r²SCAN gives Sc diffusion along the coincidence interface of Rh(111) with Ti-terminated TiN(111) (matched at 16:13 surface cells, rotated by 13.9°, TiN strained by -0.4% and -0.4%) (remark: this method missed its lab check; an idealized interface; metastable, as the host can rebuild around the defect) an energy difference between the substitutional Sc–vacancy pair on Rh sites and the most stable state of Sc there of 1.30 eV.